First-principles data

* gaseous IrH(EtCp)Cl: ωB97X-D3(BJ) dipole moment μ 5.86 D
* isolated Al⁰–Co⁰ atom pair, lowest-energy state found, μ > 0 for Co(δ+) polarity: scalar-relativistic r2SCAN electric dipole moment at an internuclear distance of 0.15 Å -3.75 D, electric dipole moment at an internuclear distance of 0.2 Å -4.19 D, electric dipole moment at an internuclear distance of 0.25 Å -2.67 D, electric dipole moment at an internuclear distance of 0.3 Å -0.68 D, electric dipole moment at an internuclear distance of 0.35 Å -0.31 D, electric dipole moment at an internuclear distance of 0.4 Å -0.14 D
* isolated Cl⁰–Y⁰ atom pair, lowest-energy state found, μ > 0 for Y(δ+) polarity: scalar-relativistic r2SCAN electric dipole moment at an internuclear distance of 0.2 Å 1.30 D, electric dipole moment at an internuclear distance of 0.25 Å 0.41 D, electric dipole moment at an internuclear distance of 0.3 Å -0.81 D, electric dipole moment at an internuclear distance of 0.35 Å -1.90 D, electric dipole moment at an internuclear distance of 0.4 Å -1.02 D, electric dipole moment at an internuclear distance of 0.45 Å 1.39 D
* gaseous Co(acnac)3, acnac: 4-methylamino-3-penten-2-onato: PBE0-D3(BJ) dipole moment 2.34 D, E(HOMO) -5.24 eV, calculated H-L gap 4.50 eV, E_ZPE 1222.6 kJ mol⁻¹, standard absolute molar entropy, 298 K 744 J/(mol K), harmonic vibrational frequency of the most intense IR band 1573 cm⁻¹